formula & space group & case & functional & remark & result \\
\hline
hexagonal close-packed ruthenium (0001) with 7.9 × 10¹⁸ fluorine atoms per m², deposited randomly and annealed & - & averaged over 2 independent structures, in-plane cell area 101 Å² & r2SCAN & not checked against measurements & k∥-conserving fraction of electron reflection 0.62; probability of electron reflection into another band 0.36 \\
gas-phase reaction AsH2Et → AsH + C2H6 & - & - & PBE0-D3(BJ) & not checked against measurements & ΔH_298K for the reaction 126.1 kJ/mol; reaction entropy at a temperature of 298 K and a pressure of 1 bar 133 J/(mol K) \\
Al2O3 & R-3c & corundum structure, uniaxial tension along [2-1-13], all other stress components relaxed & PBEsol & not checked against measurements & engineering strain corresponding to the ideal tensile strength 10 % \\
a-Si2N2O & - & reaction Si-O + HCl → Si-Cl + H-O of one molecule with one Si-O bond, one site picked for a low-lying TS, d(Si–O) = 1.63 Å, ∠Si–O–Si = 122°, attacked Si bound to 3 O + 1 N, leaving O to 2 Si & PBE0-D3(BJ) on r2SCAN+rVV10 geometries & a learned potential made the glass; the attacked bond doesn't fully break & theoretical E_LUMO − E_HOMO at Γ for the TS cell 5.88 eV; theoretical band gap E_g of the simulation cell (Γ point, product) 5.90 eV \\